Calculated properties

With r2SCAN+rVV10//rev-vdW-DF2, we obtain for the reaction Ru(dmpd)* + O* → Ru(CH3C(CH)CHC(CH2)CH3)* + OH* on Ru(0001) (dmpd: 2,4-dimethylpentadienyl) (remark: this method puts whole depositions too far uphill) a reaction energy (each species adsorbed separately) of 0.47 eV.

Calculations on the reaction MoO2Cl2* + H* → MoO2Cl* + HCl* on Mo/Si-terminated tetragonal MoSi2(110) with optB88-vdW//rev-vdW-DF2 (remark: this method puts whole depositions too far uphill) yield a reaction energy (each species adsorbed separately) of 1.31 eV.

With HSE06-D3(BJ)//r2SCAN+rVV10, we obtain for the reaction CH3* + H* → CH4(g) (recombinative desorption) at the two atoms of one dimer (Si-CH3 and Ge-H) on otherwise clean Si(001)-2×1 (2.36 nm² cell) (remark: not checked against measurements; other bonds change too; the surface rearranged as it relaxed) a reaction energy (to the separated products) of 1.43 eV, a reaction energy (to the adsorbed products, before desorption) of 1.19 eV and a desorption energy of the gaseous product of 0.24 eV.

Calculations on the carbon-depositing step CH₃C* → CH₃* + C* on the (111) face of copper with rev-vdW-DF2 (remark: not checked against measurements) yield a reaction energy (each species adsorbed separately) of 1.87 eV.

Calculations on the elementary step IrF₆* + B* → IrF₅* + BF* on Ir(111) with RPBE//rev-vdW-DF2 (remark: this method puts whole depositions too far uphill) yield a reaction energy (each species adsorbed separately) of -2.54 eV.

Calculations on the reaction MoO2Cl2 → MoO2Cl* + Cl* at a full inhibitor layer of trichloro(propyl)silane (bound by Si(nPr)Cl3 → SiC3H7* + 3 Cl*; 2.0 per nm²) on bare Mo(110) (1.54 nm² cell) with r2SCAN+rVV10 (remark: not checked against measurements; the inhibitors move aside, over an unknown barrier) yield a reaction energy (from the separated reactants to the adsorbed products) of -1.49 eV.

With HSE06-D3(BJ)//r2SCAN+rVV10, we obtain for the etch step (*N)SiF3 + H2O(g) → *NH + SiF3(OH)(g) (H2O breaking the last Si-N back bond; once the site has reacted with 2 HF) on a-Si₃N₄ with coverages of 4.3 nm⁻² for F and 4.3 nm⁻² for NH (Si site with initial Si-F bond lengths of 1.57, 1.57 and 1.58 Å and Si-N of 1.68 Å, cleavage of the 1.68 Å bond, 1.16 nm² surface cell) (remark: not checked against measurements; its edge-sharing tetrahedra may be unusually reactive; one patch of a glass that a learned potential made; one site of one small amorphous model; the reference surface relaxed to a lower form; the surface is metastable, as it has a lower form) a reaction energy (from the separated reactants to the separated products) of 0.21 eV, a reaction energy (from the separated reactants to the adsorbed products, before desorption) of -0.39 eV and a desorption energy of the gaseous product of 0.59 eV.

With rev-vdW-DF2, we obtain for the reaction Ni(CH3C(O)CHC(CH2)O)* → Ni* + CH3C(O)CHC(CH2)O* on Ni(111) (remark: this method puts whole depositions too far uphill) a reaction energy (each species adsorbed separately) of 0.57 eV.

Calculations on the surface reaction Al(C₂H₅)F₂_ads → AlF₂_ads + C₂H₅_ads on Al₃Ti(110), Al termination with rev-vdW-DF2 (remark: this method puts whole depositions too far uphill) yield a reaction energy (each species adsorbed separately) of 0.52 eV.

Calculations on the etch step (*Si)SiH(OH)2 + H(g) → *Si• + SiH2(OH)2(g) (H• breaking the last Si-Si back bond) on Si(111), with one H on each top Si atom (1.15 nm² cell) with r2SCAN+rVV10 (remark: not checked against measurements) yield a reaction energy (from the separated reactants to the separated products) of -0.99 eV, a reaction energy (from the separated reactants to the adsorbed products, before desorption) of -1.28 eV and a desorption energy of the gaseous product of 0.29 eV.

Calculations on the surface dissociation step Hf(NH)I₂* + * → HfNI₂* + H* on Hf/N-terminated HfN(100) with optB88-vdW//rev-vdW-DF2 (remark: this method puts whole depositions too far uphill; the program warned about an electronic state) yield a reaction energy (each species adsorbed separately) of -0.08 eV.

Calculations on F atom transfer from adsorbed AlCl₂F to the Al-terminated Al₃Ta(110) surface, leaving AlCl₂* with optB88-vdW//rev-vdW-DF2 (remark: this method puts whole depositions too far uphill) yield a reaction energy (each species adsorbed separately) of 0.75 eV.